Calculated properties

According to r2SCAN, for the best-conducting or the mean polarisation, HfTaRe<sub>2</sub> in #225 (remark: above a zero of ε1 at 1.58 eV that is too damped to count) has an energy of the lowest plasmon for the best-conducting or the mean polarisation of 15.40 eV.
According to r2SCAN, LaSiO<sub>3</sub>F in #190 has a formation energy of -3.64 eV/atom.